DFT results

hexagonal GaN, iron–phosphorus defect pair (Fe_Ga–P_N), charge -1, spin 2, about Cs symmetry, nucleus: Ga with 4 N at 1.90 to 1.96 Å, 3.22 Å from the atom with the most spin, mean of 2 alike by r2SCAN on HSE06 geometries → quadrupole coupling eQVzz/h of ⁶⁹Ga -12.1 MHz, net spin on the atom (in its Voronoi cell) 0.008 electrons
monoclinic Ga2O3, iridium-on-gallium substitution, charge +2, spin 1, on the Ga site with 6 O at a mean 2.00 Å, about Cs symmetry, nucleus: Ga with 6 O at 1.91 to 2.11 Å, 3.13 Å from the atom with the most spin, mean of 2 alike by DFT-HSE06 → quadrupole coupling eQVzz/h of ⁶⁹Ga 14.0 MHz, field-gradient asymmetry η 0.31, net spin on the atom (in its Voronoi cell) -0.002 electrons, net s spin on the atom (in its PAW sphere) -0.001 electrons, net p spin on the atom (in its PAW sphere) -0.001 electrons